## cubic lanthanum oxyfluoride (space group F-43m, #216)
r2SCAN meta-GGA results
remark: without LO-TO splitting
highest optical phonon frequency at Γ: 358 cm^-1

## ZnIn2SnTe4 (space group P3m1, #156)
r²SCAN+rVV10 results
remark: without LO-TO splitting
highest optical phonon frequency at Γ: 200 cm^-1

## rock-salt TlCl (space group Fm-3m)
r²SCAN+rVV10 results
remark: without LO-TO splitting
highest optical phonon frequency at Γ: 85 cm^-1
expt.: TlCl (Pm-3m): zone-centre TO phonon = 63 cm⁻¹ (infrared reflectivity oscillator fit)

## RbBaLuF6 (space group P312)
r2SCAN meta-GGA results
remark: without LO-TO splitting
highest optical phonon frequency at Γ: 478 cm^-1

## NaSbSe2 (space group C2/c, #15)
r2SCAN meta-GGA results
remark: without LO-TO splitting
highest optical phonon frequency at Γ: 204 cm^-1

## CdThSe3 (space group Cmcm, #63)
r2SCAN meta-GGA results
remark: without LO-TO splitting
highest optical phonon frequency at Γ: 228 cm^-1

## magnesium metaphosphate (space group P43212, #96)
r²SCAN+rVV10 results
remark: without LO-TO splitting
highest optical phonon frequency at Γ: 1261 cm^-1

## CsKLa2O4 (space group Pm, #6)
DFT (PBEsol) results
remark: without LO-TO splitting
highest optical phonon frequency at Γ: 442 cm^-1